Simulation summary

monolayer GeSe on a Mo(111) electrode by r²SCAN+rVV10 with HSE06 band edges (remark: the sheet didn't stay whole; this method failed a lab check: a barrier's change between two contacts, against spectra) -> electron barrier 1.153 eV, hole barrier 0.717 eV
PdTe contact on Ge(111) by r²SCAN with HSE06 band edges (remark: this method failed its lab check) -> electron barrier 0.71 eV, hole barrier -0.06 eV
Ni(111)/TeO2(101) stack by r²SCAN+rVV10 with HSE06 band edges -> electron barrier 1.64 eV
Sr(10-11)/MgTe(10-10) interface by r²SCAN+rVV10 -> shortest distance across 3.32 Å, interface dipole -1.37 eV
In(101)/graphite-structured C(0001) stack by r²SCAN+rVV10 -> spacing 3.65 Å
Ir(001)/OsB2(210) stack by r²SCAN+rVV10 -> work of separation 4.33 J/m², work of adhesion (at most twice the metal's surface energy) 4.33 J/m², contact angle 77 degrees, spacing 1.33 Å
R-3m Bi3Se4(0001) on Pnma Ni2Ge(101) by r²SCAN+rVV10 -> work of separation 1.47 J/m², shortest distance across 2.27 Å, contact potential -0.13 eV
Pbcn Rh2S3(001) on Fddd Ag2SeO4(011) by r²SCAN+rVV10 with HSE06 band edges -> valence offset (film less substrate) 0.74 eV, conduction offset (film less substrate) -0.15 eV
monolayer MoSi2N4 on a Ca2N electrode by r²SCAN+rVV10 with HSE06 band edges (remark: this method failed a lab check: a barrier's change between two contacts, against spectra) -> electron barrier -0.185 eV, hole barrier 2.562 eV
I4/mcm AgAuF4(112) on P21/m PbTi3O7(001) by r²SCAN+rVV10 -> work of separation 0.85 J/m², shortest distance across 2.18 Å, interface dipole 0.21 eV
AuAl2 contact on diamond(111) by r2SCAN meta-GGA -> interface energy 3.20 J/m²
Pb3Tc on amorphous Al2O3 by r2SCAN meta-GGA (remark: a learned potential made the glass) -> work function of the parted electrode 3.890 eV, unrelaxed work of separation 0.260 J/m²